Crystal; Case; Theory; Remark; Result
H_i near the SiO2/4H-SiC interface on the polar c-plane faces; 2.0 Å into the amorphous SiO2 from interface 2, the C face, (000-1), of 4H-SiC against SiO2, bonded to 1 O at charge +1, bonded to 1 C at charge -1; HSE06; "one site in one model; a metastable level; the H stays a proton, with its electrons on the stack's own atoms; this method missed its lab check"; "thermodynamic transition level ε(+1/0) relative to the 4H-SiC valence band maximum 1.46 eV; +1/0 charge-transition level with respect to the 4H-SiC CBM, positive below it 1.68 eV; Fermi level above the amorphous SiO2 VBM at which charge states +1 and 0 have equal formation energy 3.73 eV; E_C − E_t (+1/0, a-SiO2) 3.74 eV"
carbon dangling bond back-bonded to three silicon atoms near the interface of Al2O3 with the (0001) face of 4H-SiC; at a depth of 1.1 Å in 4H-SiC, measured from interface 2 between its C face (000-1) and Al2O3; HISS; "one site in one model; one charge is only metastable; the same calculation in HSE06 failed its lab check"; thermodynamic transition level ε(+1/0) relative to the 4H-SiC valence band maximum -0.06 eV